DFT results

Q: What does r2SCAN give for Ge2 Ni3 (R-3m, rhombohedral)?
A: The width of the photon-energy range with hyperbolic dispersion is 0.00 eV and the average interband contribution to Im(ε) in the 800–2500 nm range is 48.

Q: What does r2SCAN+SOC give for Ca1 Co9 Sc2 (R-3m, rhombohedral)?
A: The magnetocrystalline anisotropy energy per unit volume is 3.06 MJ/m³, the E_MCA is 0.35 meV per magnetic atom, the anisotropy field is 8.3 T, the magnetic hardness parameter κ is 2.12, the theoretical limit of the magnetic energy product (BH)_max is 170 kJ/m³ and the spin-only magnetisation is 0.93 T.

Task: estimate the r2SCAN result for Al3 Ga2 Zn3 (Cmcm, orthorhombic).
Answer: average atomic basin volume of zinc from Bader analysis 17.8 Å³, average atomic basin volume of gallium from Bader analysis 19.6 Å³ and average atomic basin volume of aluminum from Bader analysis 13.8 Å³

Task: estimate the r2SCAN result for Ni2 Pd6 Zn1 (Fmmm, orthorhombic).
Answer: average atomic basin volume of nickel from Bader analysis 10.8 Å³, average atomic basin volume of palladium from Bader analysis 15.4 Å³ and average atomic basin volume of zinc from Bader analysis 10.4 Å³